Calculated properties

compound & symmetry & case & functional & remark & result \\
\hline
decomposition of chemisorbed or physisorbed CH$_3$C(CH$_2$)NH$_2$ to surface-bound CH$_3$C(CH)NH$_2$ and H on Co/Si-terminated CoSi$_2$(110) & - & - & optB88-vdW//rev-vdW-DF2 & not checked against measurements & reaction energy (each species adsorbed separately) 0.29 eV \\
MgO & Fm-3m & Cd on Mg's site, charge +1, spin 1/2, about D2h symmetry, nucleus: O with 5 Mg at 2.09 to 2.15 Å and 1 Cd at 2.17 Å, 3.04 Å from the atom with the most spin, mean of 2 alike & HSE & - & net p spin on the atom (in its PAW sphere) 0.140 electrons \\
Pca2_1 Hf$_{0.5}$Zr$_{0.5}$O$_2$(111) ferroelectric capacitor with Pt(111) electrodes under short-circuit boundary conditions & - & 6 cation planes thick, ordered alloy, fcc Pt strained to fit the film, abrupt single-domain model, polarization counted from cubic fluorite, with La in place of all the outermost cations and 1/2 O removed for each outermost cation at its top interface, at the bottom electrode & RPBE on r²SCAN+rVV10 geometries & the same calculation in r2SCAN+rVV10 missed its lab check; an electrode reconstructed; includes any change in the interface's bonding & change in the electron barrier on polarization switching (pointing away from the electrode minus toward it) 0.10 eV \\
gaseous GaCl2(OPh) & - & name: dichloro(phenoxo)gallium & G0W0@ωB97X-D3(BJ)//ωB97X-D3(BJ) & - & binding energy of occupied level 1 (counted from the highest, with levels of like energy grouped) 8.8 eV \\
antiferrodistortive SrTiO$_3$ & - & Ag substituting for Ti (Ag$_\text{Ti}$), charge +1, atom: Ag with 6 O at 1.98 Å, part of the defect & r²SCAN ΔSCF & such values missed their lab check, which had only other elements; metastable, as the same atoms form a lower defect; less sure, as charge may have moved towards the hole & core-level Ag 3d binding-energy shift (relative to Ag on Ti's site at charge -3) 5.35 eV; final-state (screening) part of the Ag 3d shift (relative to Ag on Ti's site at charge -3) -2.13 eV \\
cubic diamond (C) & - & substitutional Mo (Mo$_\text{C}$), ground-state structure at each charge state q & r²SCAN & - & lowest principal value of the elastic dipole (positive if it expands the crystal) (charge -1, Fermi level at the valence band top) 38.9 eV; middle principal value of the elastic dipole (positive if it expands the crystal) (charge -1, Fermi level at the valence band top) 38.9 eV; highest principal value of the elastic dipole (positive if it expands the crystal) (charge -1, Fermi level at the valence band top) 46.3 eV \\
TiN(111) with a full NH adlayer extending the nitrogen sublattice & - & adsorbed product of the step N-H* + AlCl3 → N-AlCl2* + HCl, adsorbate coverage of 1.08 per nm² & r²SCAN on r²SCAN+rVV10 geometries & an idealized termination; the product may have lower forms & work function with the adsorbate 4.44 eV \\
Si$_2$CN$_4$ & Aea2, #41 & Mo substituting for C (Mo$_\text{C}$) & DD-RSH-CAM & less sure for a partly filled d or f shell; the carriers may be the host's own; a charge may not be stable & transition level above valence band (-1/-3) 5.63 eV; transition level below conduction band (-1/-3) 1.82 eV \\
amorphous In-Ga-Zn oxide (In:Ga:Zn = 1:3:6) & - & 84 O atoms, defect-free, quenched sample 8 & LAK on r²SCAN geometries & such values missed their lab check; a learned potential made the glass & mean size of the quadrupole coupling C_Q of ¹⁷O (over all) 3.51 MHz; mean size of the quadrupole coupling C_Q of ¹⁷O (over the 47 bonded to 3 metals) 4.40 MHz; mean size of the quadrupole coupling C_Q of ¹⁷O (over the 37 bonded to 4 metals) 2.38 MHz \\
zircon (ZrSiO$_4$) & - & N substituting for O (N$_\text{O}$), total magnetic moment 1 μB for q = 0 and 0 μB for q = -1 & DD-r²SCAN & - & transition level above valence band (0/-1) 3.27 eV; transition level below conduction band (0/-1) 4.41 eV \\
missing Ga atom near the Al$_2$O$_3$/Ga-terminated GaAs(001) interface & - & 9.0 Å into the GaAs from interface 2, the lower cation-terminated (001) face of GaAs against Al2O3, at a site bonded to 4 As & HSE & one site in one model; the defect moves or rebonds away from this site & net spin moment (charge state 0) 1 μB; shortest distance across the vacancy, As-As (charge state 0) 2.48 Å; largest Hirshfeld spin of one atom, on Ga (charge state 0) 0.31 μB \\
Nb$_4$N$_3$ & I4/mmm, #139 & bound F–vacancy pair, with the vacancy on the N site,, most stable of the nonequivalent N vacancy sites, F neighboring 6 Nb & PBEsol on rescaled r²SCAN geometries & not checked against measurements; the lowest interstitial has a host atom off its site, which may take a high barrier to reach & binding energy of interstitial F to the vacancy (positive if they attract, without zero-point energy) 0.97 eV; binding energy of interstitial F to the vacancy (positive if they attract, with zero-point energy from r2SCAN) 0.97 eV \\
pristine Mo(110) & - & band of the in-plane vibration of H bonded to three Mo (the highest in wavenumber of 3 such; one mode per cell) at the reacting site before the step SiH2* → SiH* + H* (earlier: SiH4 dissociates at its bond to H, then the fragment gives H to the face), supercell cross-section 1.1 nm² & rev-vdW-DF2 & not checked against measurements & infrared intensity (per cell, field normal to the surface) 0.2 km/mol \\
Ru & P6$_3$/mmc, #194 & cleavage fracture on a (0001) plane decorated with Cu_Ru substitutional defects, Cu coverage 5.26 atoms nm⁻² or 1 per 3 primitive 1×1 cells, no net cell charge, cleavage through a 2.13 Å interlayer gap, Cu on the relaxed free surface after separation & r²SCAN & - & Bader charge of Cu -0.01 e; shortest Cu-Ru distance 2.666 Å; height of Cu above the outermost host atom 0.11 Å \\
amorphous gallium zinc oxide with an atomic Ga:Zn ratio of 1:1 & - & Ga atom (bonded to 4 O at 1.78 to 1.89 Å), pristine structure from quench run 8 & LAK on r²SCAN geometries & such values missed their lab check; a learned potential made the glass & quadrupole coupling C_Q of ⁷¹Ga -17.3 MHz \\
Mo(110)/a-SiO$_2$/Mo(110) stack with 1.8 extra O atoms per nm² & - & Mo atom (bonded to 1 O at 2.36 Å, 8 Mo at 2.52 to 3.05 Å and 1 La at 3.10 Å; bonded to the added La; in the electrode's outer plane) at La on Mo's site (1.6 Å into the amorphous SiO2 from the electrode's outer plane) in a stack & LAK ΔSCF on r²SCAN geometries & atoms' shifts narrowly missed their lab check; one small model of the interface; the stack has a lower, rebuilt form; includes a wider rearrangement of the stack; atoms move off their sites & core-level Mo 3d5/2 binding energy (from the Fermi level, calibrated to one measured line) 227.60 eV; core-level Mo 3d binding-energy shift (relative to the mean line inside the electrode without the defect) -0.52 eV \\
near-interface V_As in a pseudomorphic In$_{0.5}$Al$_{0.5}$As/In$_{0.5}$Ga$_{0.5}$As(001) heterostructure & - & 8.1 Å deep in In$_{0.5}$Al$_{0.5}$As from interface 2, site coordinated by 2 Al and 2 In & HSE & one site in one model & net spin moment (charge state 0) 1 μB; shortest distance across the vacancy, In-In (charge state 0) 3.05 Å; largest Hirshfeld spin of one atom, on Al (charge state 0) 0.28 μB \\
C-type Y$_2$O$_3$ & - & Bi substituting for Y (Bi$_\text{Y}$), charge +1, spin 1/2, on the Y site with 6 O at a mean 2.28 Å, about S6 symmetry, nucleus: Y with 6 O at 2.28 to 2.30 Å, 5.31 Å from the atom with the most spin, mean of 6 alike & DD-PBE0 on HSE06 geometries & this charge is never the stable one & net spin on the atom (in its Voronoi cell) 0.000 electrons \\
monoclinic ZrO$_2$ & - & N substituting for O complexed with Y substituting for Zr (N$_\text{O}$–Y$_\text{Zr}$), ground-state structure at each charge state q & HSE & not checked against measurements & relaxation volume (charge +3, Fermi level at the valence band top) 12.2 Å³; relaxation volume (charge +3, Fermi level at the conduction band bottom) 10.5 Å³ \\
association of the [Ge(H$_2$O)$_4$]²⁺ and C$_6$H$_5$O$_7$³⁻ ions in water to form [Ge(C$_6$H$_5$O$_7$)]⁻ with loss of 4 H$_2$O & - & ligand, in any protonation state: citrate & PBE0-D3(BJ)/SMD//B3LYP-D4 with no outer waters & the same calculation in ωB97M-V/SMD missed its lab check; the method's mean absolute error on like measurements is 10.0 log units & log10 of the binding constant at 25 °C 44.6 \\
interstitial B at the coincidence interface of tetragonal MoSi2(110) with N-terminated wurtzite AlN(000-1) & - & 1 solute per 0.71 nm², 4:9 surface unit cell match, twist angle 0.1°, AlN strain -2.8% and -3.1% & RPBE & the same calculation in r2SCAN missed its lab check; an idealized interface, with no sites tried inside the AlN; the fracture surfaces are metastable; the conductor would break within itself first; includes a transfer of charge that parted faces wouldn't have & Rice-Wang change in the work of separation per solute atom (negative if embrittling) (solute on the AlN fracture surface) -4.13 eV \\
aqueous cleavage of the Ga-O bond of Ga(OH)2(H2O)-OSn(OH)3 (a cluster model of an oxide of In, Ga, Zn or Sn, such as IGZO or ITO) by oxalic acid & - & extra explicit waters: 3, etchant: 1 M, path: new group binds to the metal first & ωB97M-V/SMD//B3LYP-D4 & this method missed its lab check; the metal has fewer neighbors than in many solids, so may react far more easily than its film; the metal may hold too few waters; ωB97M-V's barriers on metals are below measured ones; forms with a further bridge, which can be much lower, were left out & gas-phase electronic part of the Gibbs energy barrier at 25 °C -2.6 kJ/mol; continuum solvation part of the Gibbs energy barrier at 25 °C 44.7 kJ/mol; zero-point part of the Gibbs energy barrier at 25 °C 2.7 kJ/mol; thermal enthalpy part of the Gibbs energy barrier at 25 °C -3.4 kJ/mol; entropic (-TΔS) part of the Gibbs energy barrier at 25 °C 7.1 kJ/mol \\
gas-phase dissociative electron attachment e⁻ + CoF(iPr-amd) → CoF + iPr-amd⁻ & - & iPr-amd: N,N'-diisopropylacetamidinato & r²SCAN-D4//ωB97X-D3(BJ) & not checked against measurements; a ground state's spin is unsure & thermochemical threshold energy at 0 K 2.22 eV \\
a shorted capacitor of wurtzite Al0.67Sc0.33N (0001) between Ir(111) electrodes & - & 8 cation planes thick, ordered alloy with zigzag chains of the rarer cation, fcc Ir strained to fit the film, abrupt single-domain model, polarized from bottom to top, with one N vacancy in the outermost layer at the top interface, one per 55 Å², neutral cell & r²SCAN+rVV10 & not checked against measurements & vacancy formation energy (relative to N2 at 0 K, uncorrected) 2.38 eV; number of electrons that the defect gives the bottom electrode's own atoms (Bader) 0.06; number of electrons that the defect gives the top electrode's own atoms (Bader) 1.41 \\